Simulation summary

formula; space group; system; method; remark; result
CaCu2As2; P-3m1; -; r²SCAN; -; "lattice constant a 4.042 Å; lattice constant c 6.753 Å"
FrLi2As; -; slab cut parallel to the (010) plane, with a thickness of about 14 Å, orientation given in the ordered crystal's own axes; PBEsol; -; "lattice constant a 4.477 Å; lattice constant b 6.792 Å; mean distance to the nearest neighbour 2.795 Å; height between the outermost atoms 12.76 Å"
GdTaO4; P2/c; point defect Cr(Ta), substitution level 1/4; PBEsol; -; "lattice constant a 5.107 Å; lattice constant b 5.455 Å; lattice constant c 5.296 Å; mean distance from the doped site to its 6 nearest neighbours 1.927 Å; change in volume per atom -1.812 %"
SnPtGe; F-43m; Bi substituting for Ge, 1 in 8; r²SCAN; -; "lattice constant a 6.326 Å; mean distance from the doped site to its 4 nearest neighbours 2.843 Å; change in volume per atom 2.946 %"
Y2Sc3InN6; Pm; point defect Hf(Sc) (site 1 of 3), substitution level 1/6; r²SCAN; -; "lattice constant a 4.686 Å; lattice constant b 4.689 Å; lattice constant c 7.337 Å; mean distance from the doped site to its 6 nearest neighbours 2.274 Å; change in volume per atom -0.148 %"
VMo4GeSi2; I4/mcm; -; r²SCAN; -; "lattice constant a 9.692 Å; lattice constant c 4.841 Å; density 8.232 g/cm³; mean distance to the nearest neighbour 2.517 Å; shortest distance between two atoms 2.420 Å"
Sn5Ge3O8; Pmm2; point defect Sb(Sn) (site 4 of 5), substitution level 1/10; r2SCAN+rVV10; -; "lattice constant a 5.213 Å; lattice constant b 5.228 Å; lattice constant c 9.095 Å; mean distance from the doped site to its 4 nearest neighbours 2.094 Å; change in volume per atom -2.430 %"
La2Ru2CGe2; C2/m; point defect P(C), substitution level 1/4; r²SCAN; -; "lattice constant a 11.51 Å; lattice constant b 4.239 Å; lattice constant c 7.290 Å; mean distance from the doped site to its 2 nearest neighbours 2.151 Å; change in volume per atom 1.961 %"
Mn2CrCGe; I4/mcm; -; PBEsol; doubtful; "lattice constant a 5.191 Å; lattice constant c 7.965 Å; density 7.629 g/cm³; mean distance to the nearest neighbour 2.019 Å; shortest distance between two atoms 1.904 Å"
AlNbO4; P2/c; -; HSE06; -; "lattice constant a 4.529 Å; lattice constant b 5.441 Å; lattice constant c 4.855 Å; density 5.108 g/cm³; mean distance to the nearest neighbour 1.887 Å; β of the conventional cell 91.66 °"
TaVSi; P-62m; -; r²SCAN; -; "lattice constant a 6.692 Å; lattice constant c 3.404 Å"
MgCoF4; Cmmm; O substituting for F (next to 1 Co and 2 Mg), under +1% of biaxial strain in the (001) plane ({001} on the underlying tetragonal axes), 6.25% O; PBEsol; -; "lattice constant a 6.627 Å; lattice constant b 6.656 Å; lattice constant c 3.083 Å; mean distance from the doped site to its 3 nearest neighbours 1.934 Å; change in volume per atom -0.423 %"
Ca2Pd6Si; R-3m; -; r²SCAN; -; "lattice constant a 5.814 Å; lattice constant c 16.11 Å"
Mo4S4Se3Te; Cm; -; r2SCAN+D3(BJ); -; "lattice constant a 26.59 Å; lattice constant b 3.265 Å; lattice constant c 5.650 Å"
PdSnS; Pca2_1; -; PBEsol; -; "lattice constant a 6.123 Å; lattice constant b 6.116 Å; lattice constant c 6.092 Å; density 7.488 g/cm³; mean distance to the nearest neighbour 2.473 Å; shortest distance between two atoms 2.451 Å"
Ba4Au3Zn; Pmm2; -; r²SCAN; -; "lattice constant a 4.551 Å; lattice constant b 4.899 Å; lattice constant c 12.28 Å"